Calculated properties

| Formula | Space group | System | Functional | Result |
|---|---|---|---|---|
| anti-CdCl2-type diyttrium carbide | - | T = 300 K | r2SCAN+rVV10 | median v$_g$ of heat-carrying phonons along the κ$_{max}$ direction 2.4 km s⁻¹; median lifetime of heat-carrying phonons along the direction of highest thermal conductivity 16 ps |
| GeSeS | P2$_1$/c | T = 300 K | r2SCAN+rVV10 | median v$_g$ of heat-carrying phonons along the κ$_{max}$ direction 1.4 km s⁻¹; median lifetime of heat-carrying phonons along the direction of highest thermal conductivity 16 ps |
| ferric bromide | R-3 | T = 600 K | r2SCAN+U+rVV10 | median v$_g$ of heat-carrying phonons along the κ$_{max}$ direction 1.4 km s⁻¹; median lifetime of heat-carrying phonons along the direction of highest thermal conductivity 4.4 ps |
| MoTeS | R3m | T = 300 K | r2SCAN+rVV10 | median phonon group velocity (heat-carrying modes, minimum-κ direction) 1.5 km s⁻¹; median heat-carrier lifetime in the least thermally conductive direction 99 ps |
| Er$_3$BeCrS$_7$ | P6$_3$ | T = 600 K | r²SCAN | median phonon group velocity (heat-carrying modes, minimum-κ direction) 1.6 km s⁻¹; median heat-carrier lifetime in the least thermally conductive direction 5.0 ps |
| tetragonal bismuthyl iodide | P4/nmm | T = 300 K | r2SCAN+rVV10 | median v$_g$ of heat-carrying phonons along the κ$_{max}$ direction 1.5 km s⁻¹; median lifetime of heat-carrying phonons along the direction of highest thermal conductivity 10 ps |
| Mg2TaN3 | C2/c | at 300 K | r²SCAN | median phonon group velocity (heat-carrying modes, minimum-κ direction) 2.3 km s⁻¹; median heat-carrier lifetime in the least thermally conductive direction 40 ps |
| HoSeF | Pnma | at 300 K | r²SCAN | median phonon group velocity (heat-carrying modes, minimum-κ direction) 1.4 km s⁻¹; median heat-carrier lifetime in the least thermally conductive direction 15 ps |
| Na$_2$Cr$_2$TiS$_6$ | C2/m | T = 300 K | r²SCAN | median v$_g$ of heat-carrying phonons along the κ$_{max}$ direction 2.7 km s⁻¹; median lifetime of heat-carrying phonons along the direction of highest thermal conductivity 5.2 ps |
| aluminum selenite | P6$_3$/m | T = 600 K | r²SCAN | median phonon group velocity (heat-carrying modes, minimum-κ direction) 1.7 km s⁻¹; median heat-carrier lifetime in the least thermally conductive direction 7.2 ps |
| CoSbS$_3$ | Pnma | T = 600 K | r²SCAN | median phonon group velocity (heat-carrying modes, minimum-κ direction) 1.4 km s⁻¹; median heat-carrier lifetime in the least thermally conductive direction 6.3 ps |
| tantalum trisulfide | C2/m | T = 600 K | r2SCAN+rVV10 | median phonon group velocity (heat-carrying modes, minimum-κ direction) 1.3 km s⁻¹; median heat-carrier lifetime in the least thermally conductive direction 35 ps |